According to HSE06 hybrid DFT, a Si vacancy with added 2 H near the interface of SiO2 on Si0.75Ge0.25(001) strained to Si (3.5 Å into the Si0.75Ge0.25 from interface 1) (remark: one site in one model; shallow levels aren't counted) has a stable charge state at the VBM of Si₀.₇₅Ge₀.₂₅ of 0.00 e and a stable charge state at the CBM of Si₀.₇₅Ge₀.₂₅ of -1 e.